DFT results

With r²SCAN, we obtain for the ordered Sr0.5Ca0.5AuZn (11-20) surface [P-3m1, trigonal] (slab thickness = 4.5 Å) a surface formation energy of 0.82 J/m2.
With GGA-PBEsol, we obtain for a (100) thin film of InAu2Ni (~8 Å slab cut parallel to {110} of the tetragonal parent structure, with Al occupying the outermost In sites) (remark: doubtful) an electronic density of states near the Fermi level (within about 0.2 eV) of 0.470 states/eV per atom.
Calculations on a 2D sheet of Nb3TeI7 [P3m1, trigonal] (1 monolayer) with rVV10 (remark: doubtful) yield an EA of 4.29 eV.
With SG4, we obtain for Pd5Rh [Cmmm, orthorhombic] an electronic density of states near the Fermi level (within about 0.2 eV) of 2.097 states/eV per atom.
With r²SCAN, we obtain for the Rh4Sc4Y5 (101) surface [I4/m, tetragonal] (slab thickness = 7.8 Å) an electron work function of 3.07 eV.
Calculations on Pb at the Ga position (Pb_{Ga}) (site 1 of 2) in Ga2CdSe2Te2 [P1, triclinic] (25% Pb doping) with r²SCAN yield a cell parameter a of 5.996 Å, a b of 5.991 Å, a cell parameter along the c axis of 7.274 Å, an avg. dopant–NN distance (4 neighbors) of 2.936 Å and a volumetric strain based on volume per atom of 3.610 %.
With r²SCAN+rVV10, we obtain for neutral interstitial Sn (Sn_{i}) in Sn2Ga3Co5 [P2_1/m, monoclinic] (40-atom simulation cell) (remark: doubtful: a missing or small moment may come from starting with too little spin, or none) an electronic density of states near the Fermi level (within about 0.4 eV) of 0.870 states/eV per atom.
Calculations on AlAgSiSe4 [I-4, tetragonal] with TASK yield an effective mass of electrons of 0.28 m₀.
Calculations on the PdMoTiZr (110) surface [F-43m, cubic] (slab thickness = 4.5 Å) with EAM (force field) yield a surface formation energy of 1.67 J/m2.
With r²SCAN+D3(BJ)-ATM+SOC, we obtain for the ordered Mg0.4Zn0.6S0.8Se0.2 (010) surface [Cm, monoclinic] (slab thickness = 5.9 Å) (remark: doubtful: it includes the strain energy of another functional's geometry) a surface formation energy of 0.69 J/m2.
Calculations on the (10-10) surface of ScPtSn [P63mc] (7.8 Å film) with r²SCAN+SOC yield a surface formation energy of 1.71 J/m2.
Calculations on the W3Nb5 (110) surface [P4/mmm, tetragonal] (slab thickness = 11.4 Å) with MS-B86bl (remark: doubtful: it includes the strain energy of another functional's geometry) yield a surface formation energy of 2.66 J/m2.